r²SCAN ΔSCF gives the silicon–beryllium complex (Si_Ga–Be_Ga) in cubic AsGa (charge 0, atom: As with 1 Be at 2.34 Å, 1 Si at 2.39 Å and 2 Ga at 2.48 Å, 2.3 Å from the defect) (remark: such values missed their lab check; one k-point can split like atoms by about 0.3 eV) a core-level As 3d binding-energy shift (relative to the perfect crystal) of 0.16 eV, an initial-state part of the As 3d shift (relative to the perfect crystal) of 0.12 eV and a final-state (screening) part of the As 3d shift (relative to the perfect crystal) of 0.04 eV.